First-principles data

At the rev-vdW-DF2 level, trigonal SSeTe2W2 (space group P3m1) (-1.5% biaxial strain parallel to (0001)) shows an electron band mass of 0.52 m₀. According to LDA (VWN), an atomically thin sheet of ordered PbS0.5Se0.5 (remark: doubtful) has an electron band mass of 0.13 m₀.